trigonal Mo2VTiN4 (space group P3m1) was studied in PBEsol+DMFT, where its largest persistent d-electron local moment in the paramagnet equals 0.484 Bohr magnetons, its max. d-shell μ_inst equals 1.823 Bohr magnetons and its QP mass enhancement equals 1.346.
Within PET-OMAD-S (machine-learned potential), a neutral vacant Ta site (Va_Ta) (site 1 of 2) in triclinic Ti2WTa3C6 (space group P-1) (24-atom supercell, elemental reference states) is found to have a formation energy of 5.49 eV.